Calculated properties

LAK on r2SCAN geometries predicts that a Ga atom (neighbours O at 1.88, 1.91, 1.95, 1.99 and 2.17 Å; nearest metal Zn at 3.07 Å; 4.42 Å from the defect) at an O vacancy (charge +1; the missing O was bonded to 3 In and 1 Ga; nearest metals In at 2.1 Å, In at 2.2 Å, In at 2.3 Å, Ga at 2.3 Å and Ga at 3.3 Å) in am-InGaZnO4 (remark: not checked against measurements; a learned potential made the glass; it may ionize in a larger cell; the isotropic part lacks core polarization; this form is never the stable one in HSE06) has an A_iso(⁶⁹Ga) of 88.0 MHz, a principal ⁶⁹Ga hyperfine coupling constant of smallest magnitude of 85.0 MHz, a gallium-69 principal hyperfine parameter A of intermediate magnitude of 86.0 MHz and a ⁶⁹Ga hyperfine coupling Azz (largest-magnitude principal value) of 94.0 MHz.
LAK on r2SCAN geometries predicts that a Ga atom (neighbours O at 1.85, 1.89 and 1.92 Å; nearest metal Ga at 2.85 Å; 1.82 Å from the defect) with the most spin in its sphere at an O vacancy holding one H (charge 0; as H on metal; the missing O was bonded to 2 Ga and 1 Zn; nearest metals Ga at 1.7 Å, Ga at 1.8 Å, Zn at 2.0 Å, Ga at 3.5 Å and Zn at 3.6 Å) in amorphous phase of In-Ga-Zn-O with 1:3:2 cation stoichiometry (remark: not checked against measurements; a learned potential made the glass; the isotropic part lacks core polarization; this form is never the stable one in HSE06) has an A_iso(⁶⁹Ga) of 3033 MHz, a principal ⁶⁹Ga hyperfine coupling constant of smallest magnitude of 2946 MHz, a gallium-69 principal hyperfine parameter A of intermediate magnitude of 2947 MHz and a ⁶⁹Ga hyperfine coupling Azz (largest-magnitude principal value) of 3205 MHz.
r2SCAN predicts that a Ga atom (neighbours O at 1.83, 1.84 and 1.91 Å; H at 1.58 Å; nearest metal Ga at 3.04 Å; 1.58 Å from the defect) at an O vacancy holding one H (charge 0; as H on metal; the missing O was bonded to 3 Ga; nearest metals Ga at 2.2 Å, Ga at 2.4 Å, Ga at 2.6 Å, Ga at 3.1 Å and Ga at 3.3 Å) in am-Ga2O3 (remark: not checked against measurements; a learned potential made the glass; this method's Ga and In couplings were 30 to 70% too small in two measured radicals; the isotropic part lacks core polarization; this form is never the stable one in HSE06) has an A_iso(⁶⁹Ga) of 11.0 MHz, a principal ⁶⁹Ga hyperfine coupling constant of smallest magnitude of 5.5 MHz, a gallium-69 principal hyperfine parameter A of intermediate magnitude of 5.6 MHz and a ⁶⁹Ga hyperfine coupling Azz (largest-magnitude principal value) of 22.0 MHz.
LAK on r2SCAN geometries gives a Ga atom (neighbours O at 1.83, 1.86, 1.86 and 1.89 Å; nearest metal Ga at 2.82 Å; 2.0 Å from the defect) at an O vacancy (charge +1; the missing O was bonded to 1 In and 2 Ga; nearest metals Ga at 1.8 Å, Ga at 2.0 Å, In at 3.1 Å, Ga at 3.2 Å and Zn at 3.3 Å) in amorphous phase of In-Ga-Zn-O with 1:4:1 cation stoichiometry (remark: not checked against measurements; a learned potential made the glass; the isotropic part lacks core polarization; this form is never the stable one in HSE06) an A_iso(⁶⁹Ga) of 78.0 MHz, a principal ⁶⁹Ga hyperfine coupling constant of smallest magnitude of 65.0 MHz, a gallium-69 principal hyperfine parameter A of intermediate magnitude of 68.0 MHz and a ⁶⁹Ga hyperfine coupling Azz (largest-magnitude principal value) of 101 MHz.